| crystal | case | functional | remark | bond length Ru-O [Å] | shortest bond length Ru-Ru [Å] | longest bond length Ru-Ru [Å] | bond length Ru-Zn (to the adsorbate) [Å] |
|---|---|---|---|---|---|---|---|
| (2×2)-O/Ru(0001) (0.25 ML, hcp hollow) | surface Ru atom (bonded to O and 9 Ru, and to Zn of the adsorbate; 1.2 Å below the adsorbate-free surface's top heavy atom) beside intact adsorbed ZnMe2, adsorption density 0.99 nm⁻² | r²SCAN+rVV10 | at best metastable, as a reacted form is lower | 2.04 | 2.54 | 2.86 | 2.83 |